Simulation summary

rev-vdW-DF2 gives Sn2Ge3SeTe4 (R3m) an effective mass of electrons of 0.30 m₀.
DFT-PBEsol gives Na2Li3SbO5 (#8) an effective mass of electrons of 0.45 m₀.
TPSS predicts that Pb4CdS3Se2 (#107) has an effective mass of electrons of 0.20 m₀.
DFT (r2SCAN) gives YMoN3 (#11) an effective mass of electrons of 0.87 m₀.
HSE12s gives KNa2P (#225) an effective mass of electrons of 0.16 m₀.
DFT-PBEsol predicts that ordered Mg0.25Cd0.625Hg0.125S (#42) has an effective mass of electrons of 0.15 m₀.
DFT (r2SCAN) gives Li5CuSb2S8 (P1) (remark: doubtful) an effective mass of electrons of 0.81 m₀.
HISS predicts that a sheet of AgHS (Aem2) (4 layers) has an effective mass of electrons of 0.57 m₀.
DFT (r2SCAN) predicts that KPbBr3 (potassium lead tribromide) (#63) has an effective mass of electrons of 0.50 m₀.
WC gives CaSnO3 (calcium metastannate) (#63) an effective mass of electrons of 0.30 m₀.
AM05 gives Cs2ZnSbH (#11) an effective mass of electrons of 0.43 m₀.
DFT (r2SCAN) predicts that ordered CuSn0.5Si0.5F6 (#2) has an effective mass of electrons of 5.27 m₀.